DFT results

1. ThSF2 (space group Pmmn): DFT (PBEsol) lowest optical phonon at the zone centre (negative if imaginary) 70.18 cm⁻¹
2. PdZr2 (space group I4/mcm): BLYP density of states within about 0.2 eV of the Fermi level 1.311 states/eV per atom
3. LaPdAs (space group P6_3/mmc): rev-vdW-DF2 formation energy -1.2 eV per atom
4. cubic Laves phase TiCr2, -1.5% isotropic strain within the (001) plane: MACE-MPA-0 (machine-learned potential) (remark: without LO-TO splitting) highest zone-center phonon 368 cm⁻¹
5. Rb4AlGa3Si2Ge2 (space group Imm2), +1.6% [001] uniaxial strain: r2SCAN meta-GGA volume 30 Å³ per atom
6. MgZnCd2Te4 (space group Cm): DFT (PBEsol) bulk modulus 42 GPa
7. AcInTe2 (space group P21/m): r2SCAN meta-GGA lowest optical phonon at the zone centre (negative if imaginary) 42.77 cm⁻¹, mean electronic relative permittivity 11.69, long-wavelength refractive index (mean over directions) 3.419
8. TaNbCN (space group Pmm2): DFT (PBEsol) formation energy -0.8 eV per atom
9. CsTlIn2Cl4 (space group P2/m): DFT (PBEsol) (remark: without LO-TO splitting) highest zone-center phonon 157 cm⁻¹
10. Sc2TiGeO7 (space group Cm): DFT (PBEsol) (remark: doubtful: the cell and its end members may not have kept one structure) energy of mixing from Sc2Ge2O7 and Sc2Ti2O7 in the C2/m structure -6.717 meV/atom
11. Pb2BiNbO6 (space group C2/m): r2SCAN+rVV10 formation energy -1.9 eV per atom
12. K3HCl2 (space group P-3m1), -0.75% [11-20] uniaxial strain: HSE06 hybrid DFT theoretical smallest direct gap 5.308 eV
13. Ca2AlO4 (space group I4/mmm): r2SCAN meta-GGA volume 11 Å³ per atom
14. Rb2SnGeSbBi (space group Cm): optB88-vdW (remark: doubtful: it includes the strain energy of another functional's geometry) formation energy -0.4 eV per atom
15. delta′-NbN (space group P63/mmc), +1.5% uniaxial strain along [1-100]: HISS lowest optical phonon at the zone centre (negative if imaginary) 183.0 cm⁻¹
16. TaIrAl (space group I4mm): HSE03 volume 15 Å³ per atom